First-principles data

HSE06 hybrid DFT predicts that Mg4Zn3Ga [#123] has a N(E) within ~0.2 eV of E_F of 0.275 states/eV per atom. optB88-vdW gives sudovikovite (PtSe2) (under +0.75% shear between [11-20] and [0001]) a N(E) within ~0.2 eV of E_F of 0.191 states/eV per atom, an average Fermi velocity of 3.496 10⁵ m/s, a strain energy of 0.082 meV/atom and a τ_shear of 0.158 GPa. N12 gives FeNi2Te4 [#12] (2.5 GPa) (remark: doubtful: the average over energy may be far from the value at the Fermi level itself, and can even change the other way) a N(E) within ~0.2 eV of E_F of 0.745 states/eV per atom. HSE06 hybrid DFT gives La2NiAg [#123] a N(E) within ~0.2 eV of E_F of 0.866 states/eV per atom and an average Fermi velocity of 4.840 10⁵ m/s.